Computed values

When the elementary step SiF$_{2}$CH$_{3}$* → CH$_{3}$* + SiF$_{2}$* on Si-terminated RhSi(011) in the MnP structure (b < a < c setting) is calculated with optB88-vdW//rev-vdW-DF2 (remark: not checked against measurements), the reaction energy E$_{rxn}$, non-interacting separate adsorbates is -0.45 eV.

When a Zn atom (bonded to 4 O; 3.59 Å from the defect) at an O vacancy (charge 0; the missing O was bonded to 3 In and 1 Ga; nearest metals In at 1.6 Å, In at 2.2 Å, In at 2.5 Å, Ga at 2.6 Å and Zn at 3.4 Å) in low-density non-crystalline InGaZnO$_{4}$ (mass density 4.75 g/cm³) is calculated with r2SCAN (remark: such values missed their lab check; a learned potential made the glass), the electric quadrupole interaction constant C_Q(⁶⁷Zn) is 31.8 MHz and the η$_{Q}$ is 0.83.

We ran HSE06 on r2SCAN geometries on a Zn atom (bonded to 4 O; 3.11 Å from the defect) at an O vacancy holding one H (charge +1; as H on metal; the missing O was bonded to 4 Zn; nearest metals Zn at 1.8 Å, Zn at 1.8 Å, Zn at 2.4 Å, Zn at 2.9 Å and Zn at 3.1 Å) in a-In-Zn-O (cation ratio In:Zn = 1:5) (remark: such values missed their lab check; a learned potential made the glass) and found that its electric quadrupole interaction constant C_Q(⁶⁷Zn) is 12.4 MHz.

We ran r2SCAN-D4/SMD//B3LYP-D4 on the aqueous cleavage of the B-N bond of B(OH)2-NHBH2 (a cluster model of boron nitride) by water (3 further explicit waters, in pure water, associative path) (remark: this method missed its lab check; a lower path may exist) and found that its overall free-energy barrier ΔG‡ (25 °C, largest climb from the reactants or any earlier minimum) is 92.3 kJ mol⁻¹ and its common logarithm of the transition-state theory (TST) rate per bond per second in pure water at 25 °C is -3.4.

When P substituting for Ru at the metastable form of the coincidence interface of RuAl(110) with O-terminated α-quartz SiO2(0001) (substituting on the most compressed Ru site, one solute atom per 1.26 nm², matched at 10:6 surface cells, rotated by 0°, SiO2 strained by 1.1% and -1%) is calculated with r2SCAN (remark: not checked against measurements; an idealized interface, with no sites tried inside the SiO2; the partner has distorted; the clean interface may be only metastable; the host has moments that may be an artifact; the interface was relaxed in a higher electronic state; the solute relaxes over 1 Å off that site), the ΔE$_{seg}$ from a substitutional site in bulk RuAl (negative = attractive) is -1.35 eV.

When a C dangling bond back-bonded to three Si atoms near the SiO$_{2}$/4H-SiC(11-20) interface (0.9 Å into the 4H-SiC from interface 2, Fermi level at the VBM of 4H-SiC, against H2 molecules) is calculated with r2SCAN (remark: one site in one model; not checked against measurements), the formation energy starting from the H-saturated site, charge state q = 0 is 1.92 eV and the formation energy starting from the H-saturated site, charge state q = -1 is 3.49 eV.

When SiCl2OC(CH3)(CHC(CH3)(O)) adsorbed on Ru/Si-terminated CsCl-type RuSi(110) is calculated with RPBE//rev-vdW-DF2 (remark: the same calculation in rev-vdW-DF2 missed its lab check), the formation energy w.r.t. CH$_{4}$(g), H$_{2}$O(g), SiH$_{4}$(g), HCl(g) and H$_{2}$(g) is 4.45 eV.

We ran DD-PBE0 on HSE06 geometries on a $\mathrm{Ru_{i}}$ center in baddeleyite-type HfO$_{2}$ (charge +2, spin 1, about Ci symmetry, nucleus: Hf with 7 O at 2.05 to 2.24 Å and 1 Ru at 2.56 Å, 2.56 Å from the atom with the most spin, mean of 2 alike) (remark: the ground state is unsure) and found that its spin-up minus spin-down electron count in the atom's Voronoi cell is -0.010 electrons.

When the reaction RuO4 → RuO3* + O* at a full inhibitor layer of isopropanol (bound by iPrOH → C3H7O* + ½ H2; 3.8 per nm²), less one molecule per cell, on bare Ru(0001) (1.57 nm² cell) is calculated with rev-vdW-DF2//r2SCAN+rVV10 (remark: not checked against measurements; an unconfirmed saddle), the apparent barrier (transition state vs. separated reactants) is -4.78 eV and the change in transition-state energy on inhibition, inhibited minus uninhibited, most favourable site on each surface is -0.24 eV.

We ran RPBE//r2SCAN+rVV10 on the reaction MoCl5 → MoCl4* + Cl* (dissociative adsorption) on bare Al(111) (1.10 nm² cell) (remark: r2SCAN+rVV10 missed its lab check on barriers) and found that its E$_{a}$ from the adsorbed state is 0.03 eV, its apparent activation energy (TS relative to the separated reactants) is -2.05 eV and its reverse activation barrier E$_{a}$(rev) is 0.35 eV.

We ran CCSD(T)//PBE0-D3(BJ) on the gas-phase reaction ZnCl(NHtBu) → ZnCl(NH2) + Me2C=CH2 (remark: not checked against measurements) and found that its reaction enthalpy at 298 K is 69.9 kJ mol⁻¹.

When the gas-phase dissociative electron attachment e⁻ + nPrCOOH → CH3CH2CHC(O)OH⁻ + H (parent molecule: butyric acid) is calculated with r2SCAN-D4//ωB97X-D3(BJ) (remark: not checked against measurements), the thermochemical threshold at 0 K is 2.28 eV.